DFT results

Q: What does MACE-MPA-0 (machine-learned potential) give for Bi3SbS4O4 in Amm2 (remark: doubtful: the cell and its end members may not have kept one structure)?
A: The energy of mixing from BiSO and SbSO in the I4/mmm structure is -10.68 meV/atom.

Q: What does SOGGA give for BiSb₃S₄O₄ in Amm2 (remark: doubtful: the cell and its end members may not have kept one structure)?
A: The energy of mixing from BiSO and SbSO in the I4/mmm structure is -4.279 meV/atom.